First-principles data

crystal	space group	system	method	remark	result	experimental value
MgSn5O6	Pm	sheet, 2 layers	LDA	doubtful	electron affinity (EA) 3.21 eV	-
Sn2Zn2Ni3(0 0 1) slab	C2/m	14.1 Å thick film	PET-OMat-S (machine-learned potential)	-	specific surface energy 1.08 J/m2	-
AlTlPAs	P3m1	neutral vacancy on the Tl sublattice (VTl), calculated in a cell of 36 atoms	HSE06	doubtful: the step to a band edge, which was taken from another method's bands, may not hold here	calculated energy separation between the highest filled and lowest empty states 0.000 eV	-
MoW(0 1 0) slab	Cmmm	13.5 Å thick film	MACE-MPA-0 (machine-learned potential)	-	specific surface energy 3.03 J/m2	-
AlNO4	P21	(100) surface, 3.9 Å film	LDA	-	ionisation energy 8.23 eV	-
lithium zinc phosphide	-	slab model of the (110) surface, around 14 angstroms thick, outermost lithium swapped out for indium	PW91	-	ionisation energy 3.92 eV	-
WMoTe4	P-6m2	Sc substituting for W, under -1.6% of biaxial strain in the (0001) plane, 1 in 4	rev-vdW-DF2	doubtful	energy of substitution -1.05 eV	-
ZrHf3S8	P-3m1	-	PBE+D3(BJ)	-	calculated bandgap energy 0.78 eV	-
NiCoSi4	R-3m	-	PBE	-	density of states N(E) averaged over approximately E_F ± 0.2 eV 0.194 states/eV per atom	-
MoSeTe	Cm	atomically thin sheet, 2L	LDA	doubtful	electron affinity (EA) 4.07 eV	-
SnTiS4	P-3m1	In substituting for Ti, 1 in 4	PBE+D3(BJ)	-	energy of substitution 3.35 eV	-
hcp silver(11-20) slab	P6_3/mmc	8.8 Å thick film	LDA	doubtful	density of states N(E) averaged over approximately E_F ± 0.2 eV 0.205 states/eV per atom	-
titanium monosilicide	Cmmm	-	LDA	doubtful: it includes the strain energy of another functional's geometry	heat of formation -0.62 eV atom⁻¹	TiSi (orthorhombic, Pnma): formation enthalpy = -39.2 kcal/mol
Al3Ga2As5	Cm	neutral As antisite on the Ga site (AsGa) (site 2 of 2), 30-atom supercell, referenced to the pure elements	PBEsol	-	formation energy E_f 2.00 eV	-
BiSbSeTe2	-	atomically thin sheet	HSE06@PBE	-	calculated largest E_g near the Fermi energy 1.292 eV; calculated energy separation between the highest filled and lowest empty states 1.292 eV	-
RbKBa6	P-6m2	-	PBEsol	-	density of states N(E) averaged over approximately E_F ± 0.4 eV 1.578 states/eV per atom; G_H 3.24 GPa; Young's modulus (Voigt–Reuss–Hill average) 8.41 GPa; maximum zone-centre phonon frequency ω_max of the modelled cell 90.59 1/cm; mixing energy relative to KBa3 and RbBa3 in the P63/mmc structure 0.352 meV/atom; polycrystalline Poisson's ratio ν (Hill average) 0.299	-
Bi2Na2S3O	Imm2	-	mBJ	-	conduction-band effective mass 0.45 m_e	-
GaZnAu(10-10) slab	P-62m	18.8 Å thick film	PBEsol	-	density of states N(E) averaged over approximately E_F ± 0.2 eV 0.344 states/eV per atom	-
rubidium hexachloroplumbate	Fm-3m	Bi dopant on a Pb site (BiPb), substituted fraction x = 1/4	r2SCAN	-	total spin magnetic moment of the cell 0.998 Bohr magnetons; highest spin magnetic moment among all atomic sites 0.132 Bohr magnetons	-
SnOS	P2_13	neutral vacancy on the S sublattice (VS), 24-atom supercell, referenced to the pure elements	revPBE+D3(BJ)	doubtful: it includes the strain energy of another functional's geometry	formation energy E_f 1.80 eV	-
PtSnS4	P2/m	atomically thin sheet, 2L	r2SCAN+rVV10	-	calculated E_g (direct) 1.577 eV	-
Si4C3Ge	P-43m	B dopant on a Si site (BSi), substituted fraction x = 1/32	r2SCAN+D3(BJ)	doubtful	density of states N(E) averaged over approximately E_F ± 0.4 eV 0.133 states/eV per atom	-
omega-Zr	P6/mmm	(0001) surface, 8.3 Å film	r2SCAN	-	specific surface energy 2.18 J/m2	Zr (α (hcp), P63/mmc): mean surface energy = 1.9 J/m²
NiCoFe2(1 0 0) slab	Imm2	4.9 Å thick film	LDA	-	density of states N(E) averaged over approximately E_F ± 0.2 eV 1.005 states/eV per atom; spin polarisation near the Fermi level -63.87 %; highest spin magnetic moment among all atomic sites 2.986 Bohr magnetons	-